## K2TaI6 in Fm-3m
DFT (PBEsol) results
density of states within about 0.2 eV of the Fermi energy: 0.807 states/eV per atom

## IrRu2O6 in P-3m1, no. 164, biaxially strained by -1.6% in the (0001) plane
HSEsol+SOC results
density of states within about 0.2 eV of the Fermi energy: 0.289 states/eV per atom

## Cu3AgMo2Nb2 in P4mm, no. 99
TM results
density of states within about 0.2 eV of the Fermi energy: 0.800 states/eV per atom

## Ir2Mo5Ti in P-4m2, no. 115
MS1 results
density of states within about 0.2 eV of the Fermi energy: 0.941 states/eV per atom

## Cu3Au2Ca2 in C2/m, no. 12, [001] axis strained uniaxially by +1.2%
BEEF-vdW results
density of states within about 0.2 eV of the Fermi energy: 0.315 states/eV per atom

## TaAsS in Immm, no. 71
DFT (PBEsol) results
density of states within about 0.2 eV of the Fermi energy: 0.625 states/eV per atom

## ZrN in P-62m
HSE12s results
density of states within about 0.2 eV of the Fermi energy: 0.485 states/eV per atom

## Al2PtHf6 in P-62m, no. 189
LAK results
density of states within about 0.2 eV of the Fermi energy: 0.650 states/eV per atom

## Ga3InPNSb2 in Pmm2, no. 25, lattice fixed to that of InGa3PNAs2
DFT (PBEsol) results
density of states within about 0.2 eV of the Fermi energy: 0.236 states/eV per atom

## Cu3SbS4 in P-43m, no. 215
optB88-vdW results
density of states within about 0.2 eV of the Fermi energy: 0.490 states/eV per atom

## Re2WS6 in P-6m2, no. 187
r²SCAN+D3(BJ) results
density of states within about 0.2 eV of the Fermi energy: 0.689 states/eV per atom

## SbGa4PAs4 in R3m
r²SCAN-L results
density of states within about 0.2 eV of the Fermi energy: 0.331 states/eV per atom

## BiSnAu in Cm, no. 8
DFT (PBEsol) results
density of states within about 0.2 eV of the Fermi energy: 0.344 states/eV per atom
average vF: 7.465 10⁵ m/s

## CrSbO4 (chromium antimonate) in Cmmm, no. 65
DFT-LDA results
density of states within about 0.2 eV of the Fermi energy: 0.223 states/eV per atom
DOS spin polarization near EF: 61.59 %
highest spin moment of any atom: 2.566 Bohr magnetons

## CuNb in P4/mmm, no. 123
r²SCAN-L results
density of states within about 0.2 eV of the Fermi energy: 0.917 states/eV per atom
average vF: 4.861 10⁵ m/s

## TiCuB in Cmcm
r²SCAN-L results
density of states within about 0.2 eV of the Fermi energy: 0.365 states/eV per atom
total energy with respect to the P-3m1 structure: -157.4 meV/atom